| formula | symmetry | system | functional | remark | result |
|---|---|---|---|---|---|
| Cl<sub>6</sub>LiRbTe | P312 | - | r2SCAN meta-GGA | - | average volume per atom 31.3 Å^3/atom |
| NbWSiC3 | P3m1 | -1.6% biaxial strain in the (10-10) plane | GGA-PBEsol | - | mean density of states in a window of roughly ±0.2 eV centred on E<sub>F</sub> 0.420 states/eV per atom; ΔE vs. the undeformed cell 8.785 meV per atom; average in-plane stress (σ<sub>xx</sub> + σ<sub>yy</sub>)/2 (tensile > 0) -7.266 GPa |
| CsKH2 | R3m | - | vdW-DF | without LO-TO splitting | highest phonon wavenumber at q = 0 (without LO–TO splitting) 745 1/cm |
| Cu<sub>2</sub>S<sub>3</sub>SeSiSr | P1 | - | GGA-PBEsol | - | bulk modulus B 44 GPa |